Ba3Pd3Cu (space group C2/m) was studied in LDA (remark: doubtful: it includes the strain energy of another functional's geometry), where its formation enthalpy equals -0.40 eV atom⁻¹.
Within rMS-RPBEl, Zr4HfTaMo2C8 (space group C2/m, monoclinic) (remark: doubtful: it includes the strain energy of another functional's geometry) is found to have a formation enthalpy of -0.66 eV atom⁻¹.
Ba2Au6Tl3In3 (space group Pm) was studied in optB88-vdW, where its formation enthalpy equals -0.43 eV atom⁻¹.
beta-RbCuC2 was studied in PBEsol, where its formation enthalpy equals 0.37 eV atom⁻¹.
Within WC, Ti6As2O (space group C2/m, monoclinic) is found to have a formation enthalpy of -1.23 eV atom⁻¹.
radium cadmium phosphide (RaCd2P2) (space group I4/mmm, tetragonal) was studied in HSE06, where its formation enthalpy equals -0.57 eV atom⁻¹.
Within LDA, Sn4Zn4Te3Se5 (space group Cmm2, orthorhombic) (remark: doubtful: it includes the strain energy of another functional's geometry) is found to have a formation enthalpy of -0.29 eV atom⁻¹.
TaMo2Se4S2 (space group Cm, monoclinic) was studied in MACE-MPA-0 (machine-learned potential) (remark: doubtful: it includes the strain energy of another functional's geometry), where its formation enthalpy equals -0.78 eV atom⁻¹.
Within r2SCAN, the Sr-Ag-In-Ga compound SrAg2InGa (space group Imm2, orthorhombic) is found to have a formation enthalpy of -0.34 eV atom⁻¹.
RhPt3 (space group P4/mmm) was studied in PBEsol, where its formation enthalpy equals 0.00 eV atom⁻¹.
Within MS-PBEl, Ba4Ag2N (space group P21/m) (remark: doubtful: it includes the strain energy of another functional's geometry) is found to have a formation enthalpy of -0.29 eV atom⁻¹.
Pt2AuGa2 (space group P4/mbm) was studied in LDA (remark: doubtful: it includes the strain energy of another functional's geometry), where its formation enthalpy equals -0.46 eV atom⁻¹.
La2IrPd (space group P4/mmm) was studied in PBEsol, where its formation enthalpy equals -0.64 eV atom⁻¹.
BaSrCaPbSe4 (space group P2/m, monoclinic) was studied in HSE06, where its formation enthalpy equals -1.81 eV atom⁻¹.
Within r²SCAN+SOC, the La-Pt-In-Sn compound La3Pt3InSn2 (space group Amm2, orthorhombic) is found to have a formation enthalpy of -1.14 eV atom⁻¹.
CrW5Os2S8 (space group P1) was studied in r2SCAN, where its formation enthalpy equals -0.26 eV atom⁻¹.
Within PET-OMat-S (machine-learned potential), Ca2Mg3Ir (space group P63/mmc) is found to have a formation enthalpy of -0.22 eV atom⁻¹.
Cu3AgGe4P4S4 (space group R3m, rhombohedral) was studied in r2SCAN, where its formation enthalpy equals -0.25 eV atom⁻¹.
Within HSE06, lithium tin bismuth telluride (LiSn3BiTe5) (space group R3m, rhombohedral) is found to have a formation enthalpy of -0.39 eV atom⁻¹.
Within r2SCAN, lanthanum nickel germanide (LaNiGe) (space group P4/nmm, tetragonal) is found to have a formation enthalpy of -0.73 eV atom⁻¹.
Within r2SCAN, the Sc-Ni-Zn compound Sc2Ni2Zn (space group Immm, orthorhombic) is found to have a formation enthalpy of -0.51 eV atom⁻¹.
Nb2WSeS5 (space group Cm, monoclinic) was studied in PET-MAD-S 1.6 (machine-learned potential) (remark: doubtful: it includes the strain energy of another functional's geometry), where its formation enthalpy equals -1.00 eV atom⁻¹.
Within r2SCAN, Mg3HfPd4 (space group P4/mmm) is found to have a formation enthalpy of -0.72 eV atom⁻¹.
Within r²SCAN+SOC, full-Heusler TiRu2Si is found to have a formation enthalpy of -0.97 eV atom⁻¹.